First-principles data

Formula & System & Method & Remark & Relative electronic energy of the doublet state (quartet = 0) [eV] \\
\hline
gaseous Cr(CO)4(NCMe)⁺ & quartet, cation of: (acetonitrile)tetracarbonylchromium & ωB97M-V//ωB97X-D3(BJ) & a ground state's spin is unsure & 0.16 \\